Computed values

PtSe2 monolayer on a polar CuBiP2Se6 monolayer, commensurate √3×√3/1×1 stack, 30° relative rotation, matching strain applied to the polar layer, its dipole moment directed away from PtSe2, which faces its copper-free side | rev-vdW-DF2 (remark: not checked against measurements) | valence band maximum relative to the vacuum above: -5.775 eV | conduction band minimum relative to the vacuum above: -4.710 eV
α-quartz SiO2(0001) with 9.7 geminal silanols per nm², N atom (in C6H20AlN3; bonded to 2 C and Al) of reacted Al(NMe2)3 (turned into C6H20AlN3 (with H2 from the slab, on O)), coverage 0.70 per nm² | HSE06 ΔSCF on r2SCAN+rVV10 geometries (remark: its lab check passed, but had no case like this; other products may be lower) | core-level N 1s binding energy (from the vacuum level of the adsorbate-free surface, calibrated to one measured line): 403.90 eV
amorphous In-Zn oxide (In:Zn = 2:1), In atom (bonded to 6 O; 2.59 Å from the defect) at interstitial H (charge +1; as a hydroxyl; nearest metals In at 2.6 Å, In at 2.6 Å, In at 2.9 Å, In at 3.4 Å and In at 3.5 Å) | HSE06 on r2SCAN geometries (remark: such values missed their lab check, which had only other elements; a learned potential made the glass) | quadrupole coupling C_Q of ¹¹⁵In: -229 MHz
ferroelectric Bi2O9SrTa2, Ag replacing Bi | HSE06 | distance from the Ag atom to its nearest neighbour, O (charge -2): 2.40 Å | displacement of the Ag atom from the lattice site (charge -2): 0.15 Å
AlNi3 (Pm-3m, cubic), random distribution of aluminum vacancies, 5.8 per 100 lattice sites, i.e. 23% of the Al sublattice, ferromagnetic initialization | r2SCAN on PBEsol geometries (remark: any ferromagnetism of this host is weak, and may not be real; this functional tends to overestimate metals' moments) | density of states at the Fermi level: 0.61 states/(eV atom)
wurtzite GaN (P63mc), Ca on Ga's site next to P on N's site, net spin 0 μB at charge +1 and 1 μB at charge 0, in a metastable form at charge 0 | HSE06 + one-dimensional multiphonon theory (remark: a lower electronic state was found; the carrier changes its orbital on the way; one vibration describes it poorly; from an extrapolated curve; such values missed their lab check badly, and real capture can be far faster) | direct multiphonon capture cross-section at 300 K (electron capture at charge +1): 1.2e-14 cm² | direct multiphonon capture cross-section at 150 K (electron capture at charge +1): 1.6e-14 cm² | direct multiphonon capture cross-section at 450 K (electron capture at charge +1): 1e-14 cm² | direct multiphonon capture coefficient at 300 K (electron capture at charge +1): 3.1e-07 cm³/s | activation energy of the capture cross-section near 300 K (electron capture at charge +1): -0.01 eV
isolated Cr adatom at a close-packed step edge of Ni(100) | RPBE (remark: the same calculation in r2SCAN+rVV10 missed its lab check on metal adatoms) | adsorption energy at the step's foot, from the free atom (negative if bound): -3.034 eV
a free-standing (101) film of 6 cation layers cut from tetragonal (P42/nmc) Hf0.5Zr0.5O2, indexed on a 3.6 × 3.6 × 5.2 Å cell, Hf and Zr in alternate planes, bare, doped with 2 Sm for Hf and 1 O vacancy per 45 Å² cell, dopants in the outermost cation layer | one-shot HSE06 on r2SCAN+rVV10 orbitals and geometries (remark: the same calculation in r2SCAN+rVV10 missed its lab check; the doped film is only metastable; the doped film is only metastable with the dopants in the middle; includes a rearrangement of a face with the dopants in the middle) | segregation energy from the film's middle (negative if favorable): -0.817 eV per Sm
the reactant complex of the gas-phase protolysis WO(NH2)2F2 + NH3 → WO(NH2)3F + HF, singlet | r2SCAN-D4//ωB97X-D3(BJ) (remark: not checked against measurements) | enthalpy at 298 K relative to the separated reactants: -72.9 kJ/mol
Mg3CdTe4 (P-43m), As on Cd's site, an ordered alloy | HSE06 | zero phonon line (hole capture at charge 0): 1.61 eV | relaxation energy (hole capture at charge 0): 0.91 eV | mean phonon energy (hole capture at charge 0): 17 meV | lower bound on the Huang Rhys factor (hole capture at charge 0): 53.4 | classical barrier to nonradiative capture (hole capture at charge 0): 0.14 eV | emission peak if radiative (hole capture at charge 0): 0.70 eV
ordered Hf0.5Zr0.5O2 (Pc, monoclinic), native O interstitial, M_tot = 0 μ_B at q = +2, M_tot = 1 μ_B at q = +1, metastable state at q = +2 | HSE06 + one-dimensional multiphonon theory (remark: one charge is never the lowest (negative U); one vibration describes it poorly; the host also self-traps holes; such values missed their lab check badly, and real capture can be far faster) | direct multiphonon capture cross-section at 300 K (hole capture at charge +1): 1.2e-24 cm² | direct multiphonon capture cross-section at 450 K (hole capture at charge +1): 7.9e-22 cm² | direct multiphonon capture coefficient at 300 K (hole capture at charge +1): 9.2e-18 cm³/s
α-Ga2O3, Sc replacing Ga | HSE06 (remark: a further charge may be stable) | only stable charge: 0.00 e
TiI4 adsorbed on Al-terminated γ-TiAl(110) precovered with 19.0 Ti per nm², 1.37 nm² cell | rev-vdW-DF2 (remark: the surface itself rearranges; the layer rearranges into a lower form than its reference; an adsorbed state may be short-lived; it may split as it lands) | work function change on adsorption: 0.08 eV | highest harmonic wavenumber of the adsorbate: 186 cm-1
monoclinic HfO2 (P21/c), In on Hf's site next to Lu on Hf's site, net spin 0 μB at charge 0 and 1 μB at charge -1 | r²SCAN (remark: one charge is never the lowest (negative U); one vibration describes it poorly; such values missed their lab check) | effective phonon energy (charge 0, along the 0/-1 configuration coordinate): 67 meV | Huang Rhys factor (charge -1, from the geometry of charge 0): 130 | effective phonon energy (charge -1, along the 0/-1 configuration coordinate): 28 meV
amorphous indium-zinc oxide (1:1 In:Zn), O atom (bonded to 3 In; 3.56 Å from the defect) at an O vacancy (charge 0; the missing O was bonded to 3 In and 1 Zn; nearest metals Zn at 1.6 Å, In at 2.0 Å, In at 2.0 Å, In at 2.9 Å and In at 3.1 Å) | r²SCAN (remark: such values missed their lab check; a learned potential made the glass) | quadrupole coupling C_Q of ¹⁷O: 5.65 MHz | field-gradient asymmetry η: 0.46
diamond(100)-(2×1), with one H on each dimer atom, after replacing 11.9 H per nm² by Cl, reaction H(surface) + HCl(g) → Cl(surface) + H2(g), cell area 1.01 nm² | HSE06//r2SCAN+rVV10 (remark: r2SCAN+rVV10 missed its lab check on metals) | mean reaction energy (from zero up to this coverage): 1.81 eV | mean reaction energy (from 7.9 per nm² up to this coverage): 3.35 eV
sapphire (Al2O3), Zn replacing Al neighboring a vacancy on the O sublattice, charge 0, spin 1/2, about C1 symmetry, nucleus: O with 3 Al at 1.80 to 1.94 Å and 1 Zn at 2.17 Å, 2.17 Å from the atom with the most spin | DD-PBE0 on HSE06 geometries | isotropic ¹⁷O hyperfine coupling a: -23.9 MHz | axial ¹⁷O hyperfine coupling b (A∥ = a + 2b): -5.07 MHz | net spin on the atom (in its Voronoi cell): 0.030 electrons
reaction Rh(C2H4)2(acac)* → Rh(CH3C(O)CHC(CH2)O)(C2H4)2* + H* on Rh(211) precovered with 11.2 H per nm², 1.78 nm² cell, acac: acetylacetonate | harmonic transition-state theory on optB88-vdW//rev-vdW-DF2 (remark: the same calculation in rev-vdW-DF2 missed its lab check on clean surfaces' barriers; any barrier to entering the layer is left out; may be too fast, as any rise to the separated fragments isn't counted) | log10 of the reaction probability per collision from the gas (300 °C, if the layer doesn't block it): 0.0
bare iridium (111) substrate, band of the rock of CH3 bonded to O (2 modes per cell) at the reacting site before the step OMe* + H* → MeOH (earlier: MeOH dissociates at a bond to H), simulation cell of 1.0 nm² | rev-vdW-DF2 (remark: not checked against measurements) | infrared intensity (per cell, field normal to the surface): 7.0 km/mol
indium substituting for hafnium near the interface of amorphous HfO2 on amorphous InGa3Zn2O8, z = 0.6 Å into a-HfO2 (z = 0 at interface 2), bonding neighbors: 6 O | HSE06 (remark: one site in one model) | net spin moment (charge state +1): 0.00 μB | length of the In atom's shortest bond, to O (charge state +1): 2.029 Å | intrinsic atomic orbital (IAO) charge of the In atom (charge state +1): 1.16 e
clean Ge(001)-2×1, strained by −3.0% in its plane, neutral S atom on Ge's site, 1.20 nm² cell | r2SCAN+rVV10 (remark: this method missed its lab check) | segregation energy from the ninth atomic layer to the top atomic layer (negative if favourable): -3.19 eV | segregation energy from the ninth atomic layer to the second atomic layer (negative if favourable): -1.79 eV | segregation energy from the ninth atomic layer to the third atomic layer (under a dimer row) (negative if favourable): -1.49 eV | segregation energy from the ninth atomic layer to the fourth atomic layer (between the dimer rows) (negative if favourable): -0.55 eV | segregation energy from the ninth atomic layer to the sixth atomic layer (negative if favourable): -0.18 eV
phosphorus substituting for silicon with added hydrogen close to the interface between Si4O5N2 and Si(001), 7.7 Å deep in Si, measured from interface 1 | r²SCAN (remark: one site in one model; its depth differs with its charge; the same calculation in HSE06 missed its lab check) | transition level above valence band of Si (+2/0): 0.04 eV
gaseous Ni(dmae)2, name: bis(2-dimethylaminoethoxo)nickel | G0W0@ωB97X-D3(BJ)//ωB97X-D3(BJ) (remark: not checked against measurements) | binding energy of occupied level 1 (counted from the highest, with levels of like energy grouped): 7.0 eV | binding energy of occupied level 2 (counted from the highest, with levels of like energy grouped): 7.5 eV | binding energy of occupied level 3 (counted from the highest, with levels of like energy grouped): 8.1 eV | binding energy of occupied level 4 (counted from the highest, with levels of like energy grouped): 8.5 eV | binding energy of occupied level 5 (counted from the highest, with levels of like energy grouped): 8.9 eV | binding energy of occupied level 6 (counted from the highest, with levels of like energy grouped): 8.9 eV
cubic SrTiO3 (Pm-3m) with a 6.25% Ce fraction on the Ti sublattice (1.0×10²¹ cm⁻³), periodic dopants in the neutral charge state, lattice vectors of the r2SCAN-relaxed undoped host, spin-orbit effects omitted | TASK on r2SCAN geometries (remark: the same calculation in HSE06 missed its lab check; forms that distort the whole host were lower) | calculated change in the band gap on doping (between the host-like band edges): 0.098 eV
amorphous indium-gallium oxide (1:2 In:Ga), Ga atom (bonded to 5 O; 2.66 Å from the defect) at interstitial H (charge +1; as a hydroxyl; nearest metals Ga at 2.3 Å, Ga at 2.7 Å, In at 2.7 Å, Ga at 2.8 Å and Ga at 2.9 Å) | r²SCAN (remark: such values missed their lab check; a learned potential made the glass; includes a lasting rearrangement of the glass) | quadrupole coupling C_Q of ⁷¹Ga: 25.8 MHz | field-gradient asymmetry η: 0.39
adsorbate-free Cu(100), recoil ejection of Cu from the surface, θ_kick = 50° (outward normal = 0°), random open azimuth, outermost Cu held to the surface by 8 Cu-Cu bonds, 1.01 nm² lateral cell, 0 K | PBEsol on r2SCAN geometries (remark: the same calculation in r2SCAN missed its lab check on differences between elements' cohesive energies) | frozen-atom removal energy (to take neutral Cu far away with every atom frozen): 4.76 eV
elementary step CH2OH* → CH2* + OH* over silicon-terminated ZrSi2(021) indexed with c < a < b | harmonic transition-state theory on rev-vdW-DF2 (remark: this method missed its lab check on barriers) | log10 of the forward rate constant in s⁻¹ (200 °C): 3.3 | log10 of the forward rate constant in s⁻¹ (300 °C): 5.1 | log10 of the forward rate constant in s⁻¹ (400 °C): 6.4 | log10 of the backward rate constant in s⁻¹ (300 °C, per site at unit coverages): -6.7
wurtzite AlN, P replacing Al, spin magnetic moments of 1 and 0 μB in charge states -1 and -2, respectively | HSE06 (remark: one charge is never the lowest (negative U); such values missed their lab check) | emission width at 0 K (hole capture at charge -2): 0.55 eV
W_Ni at the Σ3 (112)[1-10] STGB in CsCl-type NiAl, Γ = 1/0.80 atoms/nm² | r²SCAN (remark: not checked against measurements) | free-surface segregation energy from a substitutional site in bulk NiAl (negative if bound) (solute left where the cleavage finds it): 0.27 eV
the reaction Ru(acac)2(CO)2* → Ru(acac)(CO)2* + acac* on Ru(0001) precovered with 15.7 Zn per nm², 1.59 nm² cell, acac: acetylacetonate | optB88-vdW//rev-vdW-DF2 (remark: the same calculation in rev-vdW-DF2 missed its lab check on clean surfaces' barriers; DFT didn't follow the whole path; it binds differently on the clean surface; the clean surface's value is doubtful) | energy of the transition state less that on the clean surface, both relative to the gas: 2.41 eV
Pt2Si (I4/mmm), free-standing 3.08 nm thick (001) film, 21 atomic layers, both faces Si-terminated | r²SCAN (remark: this method missed its lab check on elements' work functions) | work function: 4.94 eV
amorphous Ta2O5 with 4.7 OH per nm², Ti atom (in C4H12N2Ti; bonded to 2 N, and to 3 O of the surface) of the adsorbed product of the step O-H* + O-Ti(NMe2)3* → (O)2Ti(NMe2)2* + HNMe2 (earlier: Ti(NMe2)4 binds at O-H and loses NMe2 as HNMe2), coverage 0.79 per nm² | PBEsol ΔSCF on r2SCAN+rVV10 geometries (remark: its lab check passed, but had no case like this; one small patch, and a learned potential made the glass; the surface is metastable, as it has a lower form; its calibration, in a metal, may not carry over; the product may have lower forms; less sure for a transition metal in a compound) | core-level Ti 2p3/2 binding energy (from the vacuum level of the adsorbate-free surface, calibrated to one measured line): 460.64 eV